We ran DFT (r2SCAN) on the Cl-S pair (Cl on Cu's site and S on Cu's site) in Cu (Fm-3m) (108-site supercell, 3.39 Å apart, on lattice sites 3.57 Å apart, sharing 4 host neighbours) and found that its d_min(S-Cu) is 2.55 Å and its displacement of S from the ideal lattice site is 0.06 Å.